DFT results

r²SCAN on r²SCAN+rVV10 geometries predicts that a Cl atom (in C2H6ClSi; bonded to Si, and to Rh of the surface) of reacted SiMe2Cl2 (split into C2H6ClSi (on Rh) and Cl (on Rh)) on bare Rh(111) (coverage 1.01 per nm²) (remark: other products may be lower) has a ground-state Bader charge of Cl of -0.65 e, a q_Bader(Cl) with the core hole (hole charge included) of -0.07 e and an adsorbate Bader electron gain in the core-hole state (overstates charge transfer) of 0.64. ωB97X-D3(BJ) gives gaseous TeCl(NEtMe)⁺ (doublet, cation of: chloro(ethylmethylamido)tellurium) (remark: the ion is at best metastable) a ZPVE of 3.049 eV. r²SCAN on HSE06 geometries predicts that the As_N–V_N pair in wurtzite GaN (P63mc) (charge 0, spin 1/2, about Cs symmetry, nucleus: Ga with 3 N at 1.94 to 1.99 Å, with the most spin, mean of 2 alike) has a ⁶⁹Ga quadrupolar coupling constant CQ of 26.5 MHz and a net spin within the atom's Voronoi cell of 0.165 electrons. HSE06 ΔSCF on r²SCAN+rVV10 geometries gives an O atom (in Cl2MoO2; bonded to Mo, and to Si of the surface) of reacted MoO2Cl2 (inserted into a surface Si-Si bond) on Si(100)-(2×1), with one OH and one H on each dimer, and every OH on the same side of the row (coverage 0.85 per nm²) (remark: its lab check passed, but had no case like this; other products may be lower; less sure, as electrons probably drifted into a level that the hole pulls down) a BE(O 1s) relative to E_vac of the surface prior to adsorption (single-line experimental calibration) of 535.78 eV. PBE0-D3(BJ)/SMD//B3LYP-D4 gives the aqueous cleavage of the Si-N bond of Si(NH2)3-NHSi(CH3)3 (a cluster model of SiCN) by F⁻ (3 further explicit waters, etchant at 1 mol/L, associative path) (remark: this method missed its lab check; ωB97M-V's Si-N barriers are far below those from measured etch rates) an overall free-energy barrier ΔG‡ (25 °C, largest climb from the reactants or any earlier minimum) of 79.9 kJ mol⁻¹ and a log10(k_Eyring/s⁻¹) per bond at 25 °C with 1 mol/L etchant of -1.2. DFT-PBEsol gives TaLiO3 (R3c) (LiNbO3 prototype, fully relaxed shear in the (11-20)[1-100] slip system) (remark: the same calculation in r2SCAN missed its lab check; in r2SCAN an instability sets in before the peak) an ideal shear strength (first maximum of the true stress) of 11.5 GPa. LC-ωPBE-D3(BJ)/SMD//B3LYP-D4 predicts that the acidic hydrolysis of Si(SiH3)3–Cl (a cluster model for Si after halogen-based etching) at its Si–Cl bond by H3O⁺ in water (3 added explicit waters, c(etchant) = 1 mol/L, along the associative path) (remark: this method missed its lab check; in ωB97M-V/SMD it lies below a neighboring minimum, so is no barrier from that side; probably too high, as the hydronium must stay beside the bond) has a relative Gibbs energy of TS1 (Si-O formation, 25 °C, separated reactants taken as zero) of 63.6 kJ mol⁻¹. rev-vdW-DF2 predicts that the reaction SiCl3* → SiCl2* + Cl* on Mo(321) (remark: this method missed its lab check; a reactant or product has no intact minimum; further bonds break past the saddle) has a reaction barrier measured from the adsorbed reactant of 0.07 eV. DFT-HSE06 predicts that the Ni_Zn defect in zincite (ZnO) (+1 charge state with 3 unpaired e⁻) has a shortest Ni–O distance around Ni (×4) of 1.87 angstrom and a force constant k of the Ni–O stretch (4 nearest O atoms) of 8.7 eV/Å². r²SCAN+rVV10 predicts that wurtzite AlN containing 16.7 at.% indium relative to total cations (Al40In8N48 SQS (one configuration), (0001) film strained biaxially by -3%, homogeneous +P to -P or reverse switching through the layered hexagonal structure) has a V‡ per cation site of 22.34 Å³, a c/a at the transition state of 1.771 and a computed band gap Eg (at the transition state) of 2.4 eV. PBE0-D3(BJ)//ωB97X-D3(BJ) predicts that the gas-phase dissociative electron attachment e⁻ + thiophene → C4H3S (SMILES [c]1ccsc1) + H⁻ (remark: not checked against measurements) has a thermochemical threshold at 0 K of 4.21 eV. BEEF-vdW on rev-vdW-DF2 geometries predicts that an ordered monolayer of the phosphonic acid C10H6F17O3P (R-PO(OH)2 → RPO3H* + H*, R = 1H,1H,2H,2H-perfluorodecyl, H* on a surface anion) on clean Cu2O(111) (molecular coverage 3.23 nm⁻², 1 per periodic cell) (remark: not checked against measurements; a non-stoichiometric surface may be more stable; includes a rearrangement of the surface) has an energy change per molecule on reaction of the gas with the uncoated surface (negative if energy is released) of -2.94 eV. PBEsol on HSE06 geometries gives the Fe_i defect in beta-Si3N4 (charge -2, spin 1, about Cs symmetry, nucleus: Si with 4 N at 1.71 to 1.74 Å, 3.69 Å from the atom with the most spin, mean of 2 alike) a net spin within the atom's Voronoi cell of 0.002 electrons. harmonic transition-state theory on RPBE//rev-vdW-DF2 gives the surface reaction NH* + O* → OH* + N* on the Al-terminated Al3Ti(110) surface a log10 of the forward rate coefficient in s⁻¹ per surface site at 200 °C, for unit coverages of the reactants of 2.8, a log10 of the forward rate coefficient in s⁻¹ per surface site at 300 °C, for unit coverages of the reactants of 4.5, a log10 of the forward rate coefficient in s⁻¹ per surface site at 400 °C, for unit coverages of the reactants of 5.7 and a base-10 logarithm of the per-site reverse rate constant in s⁻¹ at 300 °C and unit coverages of 12.9. r²SCAN + T-matrix and Boltzmann transport predicts that the Cu_Si defect in 4H-SiC (polytype 4H, site Si(h), charge state 0, 3 unpaired e⁻, defect conc. 1E20/cm³) (remark: this method missed its lab check; leaves out scattering by the defect's spin or reorientation) has a κL (⊥ c, 300 K) of 205 W/m-K and a c-axis lattice thermal conductivity κL at room temperature of 180 W/m-K. HISS gives V_O defect in the interface region of SiO2 on Si(110) (distance to interface 1 = 3.5 Å, in a-SiO2, Si coordination number 2) (remark: one site in one model; one charge is only metastable; the same calculation in HSE06 missed its lab check) an ε(+1/0) − E_VBM, Si of -1.57 eV. TASK on r²SCAN geometries gives B-substituted SiGe (F-43m, 1.56% B occupancy on the Si site, 3.7×10²⁰ cm⁻³) (non-SOC calculation, ordered alloy host at its undoped r2SCAN lattice constants, periodic neutral impurity array) (remark: the same calculation in HSE06 missed its lab check) a hole optical mass from rigid-band filling of the pure host to the same carrier concentration of 0.273 m0 and an unscreened plasmon energy of the undoped host at matched hole density in the rigid-band approximation (RBA) of 1.36 eV. r²SCAN + transition-state theory with r²SCAN vibrations predicts that the Al_i defect in AlAu (P21/m) (β = 92°) (remark: this method missed its lab check on diffusion in compounds; the barrier is too low for transition-state theory; a lower path may exist) has a log10 of the defect diffusion coefficient along the b axis in cm²/s at 300 °C of -4.4. DFT-PBEsol predicts that Cl_i diffusion in α-BeO (path: the lowest for long-range travel, charge -1) (remark: a rival form or path lies close; not checked against measurements) has a migration volume ΔVm = ∂Em/∂P of 1.2 Å³, a dE_m/dε for in-plane biaxial strain, (001) plane (ε > 0 in tension) of -107 meV/%, a min. dE_m/dε over orientations (uniaxial stress ∥ [100], tensile ε > 0) of -121 meV/% and a highest change in migration barrier per unit tensile strain over all orientations, uniaxial stress along [100] of 53 meV/%. optB88-vdW//rev-vdW-DF2 predicts that an adlayer of Cp on Si-terminated IrSi(011) (axes b < a < c) (1.57 nm² cell) (remark: not checked against measurements) has an E_form per adsorbate (mean, 5.1 nm⁻², reference states CH4(g), H2(g)) of 5.47 eV. rev-vdW-DF2 predicts that HCN on Al/Ni-terminated NiAl(110) (remark: this method missed its lab check on binding energies) has a free energy of adsorption with harmonic vibrational contributions at 200 °C and 10 Pa of 0.00 eV, a free energy of adsorption with harmonic vibrational contributions at 300 °C and 10 Pa of 0.26 eV and a free energy of adsorption with harmonic vibrational contributions at 400 °C and 10 Pa of 0.51 eV. binary-encounter-Bethe (BEB) theory on Hartree-Fock orbitals with an ωB97M-V threshold gives gaseous TeH(SiMe3) (name: hydrido(trimethylsilyl)tellurium) (remark: not checked against measurements) a maximum total electron ionization cross section σ_max of 17.6 Å² and a peak position of the electron-impact ionization cross section of 63 eV. LAK + Boltzmann transport with a constant mean free path predicts that OsO2 (Pa-3) (geometry optimized at the r²SCAN level) (remark: the same calculation in r2SCAN missed its lab check) has an ordinary low-field Hall coefficient RH at 295 K (negative for electrons) of 5.88 ×10⁻¹⁰ m³/C. DD-PBE0 predicts that N on O's site in amorphous In-Ga-Zn oxide (In:Ga:Zn = 1:1:2) (at an O site originally bonded to Zn at 1.97 Å, In at 2.12 Å, In at 2.17 Å, In at 2.30 Å) (remark: a learned potential made the glass; not checked against measurements, and a related check on crystals missed; one site in one model) has a charge-state transition level (−/+) under the CBM of 1.41 eV and a charge-state transition level (−/+) referenced to the VBM of 2.04 eV. a collision-limit estimate on CCSD(T)//PBE0-D3(BJ) predicts that the gas-phase reaction SnH3(OH) → SnH3 + OH (remark: not checked against measurements) has a log10 of an upper bound on the high-pressure rate constant in s⁻¹ at 200 °C of -24.7, a log10 of an upper bound on the high-pressure rate constant in s⁻¹ at 300 °C of -17.4 and a log10 of an upper bound on the high-pressure rate constant in s⁻¹ at 400 °C of -12.3. r²SCAN+rVV10 predicts that the ligand transfer F* + HCl → Cl* + HF, which hands Cl to a top La atom (originally bonded to 9 F) on LaF3(0001) (1.33 nm² cell) (remark: this method missed its lab check on barriers) has a forward activation barrier starting from the adsorbed reactant of 0.14 eV, a transition state energy with respect to the separated reactants of -0.42 eV, a barrier for the reverse step, starting from the adsorbed products of 0.29 eV and an overall activation barrier including product desorption (maximum energy increase from any state to a subsequent one) of 0.55 eV. r²SCAN+rVV10 gives the reaction O-H* + MoO2Cl2 → O-MoOCl2(OH)* on non-crystalline TiO2 with 4.1 surface OH groups per square nanometer (1.46 nm² of surface per supercell) (remark: not checked against measurements; one patch of a glass that a learned potential made) an energy of the adsorbed products relative to the separated reactants of -1.22 eV. BEEF-vdW on rescaled rev-vdW-DF2 geometries predicts that the TaSi2(10-12) slab with one Br atom substituted at the Ta site 4.2 Å below its Si-terminated surface (off-site relaxation of Br) (remark: the same calculation in rev-vdW-DF2 missed its lab check on pure metals; a host atom moved far off its site) has a substitution energy ΔE_sub (Br source: HBr gas minus 0.5 H2, Ta sink: solid Ta) of 6.25 eV. optB88-vdW//rev-vdW-DF2 predicts that Magnéli phase V4O7 (remark: open d shells are described poorly without a U; only collinear orders in a small cell were searched) has a total magnetic moment per formula unit of 6 μ_B and a maximum local moment m_max of 1.55 μ_B. RPBE on r²SCAN+rVV10 geometries gives an Cu adatom on a free-standing 1H-MoS2 monolayer with a single top-side S vacancy, biaxially stretched by 4% (remark: not checked against measurements; the top is a crossing of two electronic states; from below, a trap on the path costs more to leave) an activation energy for passing through the sheet from above, starting from the landing site of 3.06 eV and an Eb(bottom→top) through the sheet, referenced to the landing site of 2.02 eV. DFT-HSE06 predicts that the Cr_Al defect in α-Al2O3 (chemical potentials referenced to the elemental phases) (remark: a hybrid suits this metal reservoir poorly; not checked against measurements) has a midgap formation energy of 2.12 eV, a stable charge state q at midgap EF of 0.00 e, a ΔEf(q = +2) with the Fermi energy at the VBM of 0.42 eV, a ΔEf(q = +1) with the Fermi energy at the VBM of 0.63 eV, a ΔEf(q = 0) with the Fermi energy at the VBM of 2.12 eV and a ΔEf(q = -1) with the Fermi energy at the VBM of 8.05 eV. RPBE//rev-vdW-DF2 predicts that the surface reaction SiCl3OCH(CH3)2_ads → SiCl2OCH(CH3)2_ads + Cl_ads on C54-type TiSi2(131) terminated by both Si and Ti atoms (axis convention a < b < c) (remark: the reactant is unbound in this method, so this means little) has a reaction barrier measured from the adsorbed reactant of 0.21 eV.